- Cu (fcc) sigma-3 (112)[1-10] symmetric tilt grain boundary containing W, substitutional at the most compressed Cu site, one solute per 0.63 nm²: DFT-r2SCAN (remark: this method missed its lab check) segregation energy ΔE_seg from a bulk Cu substitutional site (negative if bound) 0.30 eV